compound; symmetry; system; functional; remark; result
Pca2₁ ZrO₂ with 6.25% Ba on cation sites, compensated by vacancies on 3.12% of O sites; -; +2% biaxial strain relative to the polar phase's (001) plane, lowest-energy orientation for this phase, one Zr₃₀Ba₂O₆₂ SQS cell; r2SCAN; not checked against measurements; "minimum pseudocubic lattice parameter 5.035 Å; second-longest pseudocubic lattice parameter 5.173 Å; maximum pseudocubic lattice parameter 5.438 Å"
rhodium (100) surface with adsorbed NO; -; simulation cell of 1.16 nm² in the surface plane; rev-vdW-DF2; -; "work function for an areal density of 6.9 adsorbates per nm² 5.92 eV; mean Bader charge per adsorbate at 6.9 per nm² -0.33 e; work function for an areal density of 8.6 adsorbates per nm² 6.05 eV; mean Bader charge per adsorbate at 8.6 per nm² -0.33 e; work function for an areal density of 10.3 adsorbates per nm² 6.08 eV; mean Bader charge per adsorbate at 10.3 per nm² -0.32 e"
amorphous InGaZnO4 of low density (5.24 g/cm³); -; metal atom (of those within 4 Å) whose 1s level changes most at an O vacancy (charge +2); r2SCAN ΔSCF; "not checked against measurements; a learned potential made the glass; some sites aren't minima in HSE06; most sites include a lasting rearrangement of the glass"; Zn 2p binding energy shift scatter (1σ, 21 sites where the selected atom is Zn) 0.51 eV
Si-I; -; substitutional In impurity next to a substitutional Te impurity (In_Si–Te_Si), S = 1/2 center, net charge 0, symmetry ~C3v; r2SCAN on HSE06 geometries; the cell is far too small for this state; "net unpaired spin on all indium atoms combined 0.01 electrons; net unpaired spin on all silicon atoms combined 0.97 electrons; net unpaired spin on all tellurium atoms combined 0.02 electrons"
zinc-blende CdTe; F-43m; In on Cd's site, in its lowest form at each charge; HSE06; not checked against measurements; "relaxation volume at charge +1, Fermi level at the top of the valence band 6.5 Å³; relaxation volume (charge state +1, electron reservoir at the CBM) 20.3 Å³; biaxial strain coefficient of the formation energy ((001) plane, tensile strain positive) in charge state +1, Fermi energy at the valence-band maximum -11 meV/%; slope of defect formation energy vs. tensile strain, uniaxial stress along [110], charge +1, Fermi level at the valence band edge -6 meV/%"
pristine Cu(110) after an uptake of 8.4 Cl atoms nm⁻²; -; recoil ejection of Cu from the surface, kick along the outward normal to the Cu atom, which has 7 Cu-Cu and 2 Cu-Cl bonds to the surface and lies 1.82 Å below the highest atom, 0.72 nm² cell at 0 K, one trajectory after a recoil of 6.24 eV, the departing fragment being the kicked atoms with any ligands that hung on them, less any that have broken away; r2SCAN molecular dynamics; -; "E⊥ of the departing fragment at 13.57 fs 5.52 eV; E⊥ of the departing fragment at 24.92 fs 4.70 eV; E⊥ of the departing fragment at 39.51 fs 4.25 eV; E⊥ of the departing fragment at 52.2 fs 3.88 eV; E⊥ of the departing fragment at 68.5 fs 3.19 eV; E⊥ of the departing fragment at 86.95 fs 2.31 eV"
uncovered β-Ga₂O₃ (010) surface; -; ordered monolayer of the phosphonic acid C4H11O3P (R-PO(OH)2 → RPO3H* + H*, R = butyl, H* on a surface anion), Γ = 1.46 molecules nm⁻², 1/cell; r2SCAN+rVV10 on rev-vdW-DF2 geometries; "not checked against measurements; the uncoated surface has a lower, rebuilt form; protons moved, so the layer isn't quite the equation's product"; energy change per molecule on reaction of the gas with the uncoated surface (negative if energy is released) -5.00 eV
second intermediate in the aqueous oxidation of the Si-H bond of Si(SiH3)2(OH)-H (a cluster model of silicon) by peracetic acid with HF; -; "3 further explicit waters, etchant at 1 mol/L, its parts already together, multistep oxidation; at this point: adduct"; B3LYP-D4/C-PCM; -; Si–H distance to the leaving group 1.478 Å
Ge DB backed by three Ge atoms near the Ge(001)/HfO₂ interface; -; 0.6 Å into the Ge from interface 1, the upper (001) face of Ge against HfO2, total charge +1, reaction: Ge-H → bare Ge + H in a nearby bond; HSE06; "one path at one site in one model; a route with other bond changes is lower; an end point may not be fully relaxed; may include a change elsewhere in the stack; more than one step, with one saddle converged; not checked against measurements"; ETS (ref. neutral passivated site + h⁺ at the Ge VBM) 1.97 eV
pristine ZrN(100); -; ordered monolayer of the carboxylic acid C5H10O2 (R-COOH → RCOO* + ½ H2, R = butyl); r2SCAN+rVV10 on rev-vdW-DF2 geometries; this kind of calculation missed its lab check; packing density with the lowest energy per molecule among 3.18, 3.82 and 4.77 3.18 molecules/nm²
the reaction Ru(dmbd)(CO)3* → Ru(dmbd)(CO)2* + CO* on Ru(10-15) precovered with 5.9 NH per nm²; -; 1.69 nm² cell, dmbd: 2,3-dimethylbutadiene; rev-vdW-DF2; "this method missed its lab check on clean surfaces' barriers; the layer rearranges into a higher form than its reference, and a lower one may exist; an adsorbed state may be short-lived; the barrier may be far too high, as the path may not begin at the reactant's lowest pose; the search may have missed a lower arrangement of the layer; the barrier may be far too high, as the top wasn't joined to the reactant; no saddle, as the path falls straight to the products"; ΔE_max of the proposed path vs. adsorbed reactant 0.56 eV
gas-phase reaction RhCl₃ + H₂O₂ → Rh(OOH)Cl₂ + HCl; -; -; r2SCAN-D4//ωB97X-D3(BJ); "the same calculation in ωB97M-V missed its lab check on transition metals' reaction enthalpies; a ground state's spin is unsure"; ΔrH(298 K) -18.7 kJ/mol